- SrCa3SiN4 (I41/a, no. 88): HSE06 hybrid DFT calculated minimum vertical gap between the valence and conduction bands 2.63 eV, calculated electronic band gap Eg with SOC included 2.38 eV, crystallographic density Dx 3.41 g/cc, E_hull (compound itself excluded from the hull) 52 meV atom⁻¹
- LiErCl4 (P2/c): HSE06 hybrid DFT (remark: 4f levels left out) calculated minimum vertical gap between the valence and conduction bands 6.12 eV, calculated electronic band gap Eg with SOC included 5.97 eV
- Ca2FeN2 (C2/m): HSE06 hybrid DFT calculated minimum vertical gap between the valence and conduction bands 1.66 eV
- Mg2SnGeN4 (Pmn21): r2SCANh calculated minimum vertical gap between the valence and conduction bands 2.69 eV, calculated electronic band gap Eg with SOC included 2.69 eV, crystallographic density Dx 4.86 g/cc, E_hull (compound itself excluded from the hull) 19 meV atom⁻¹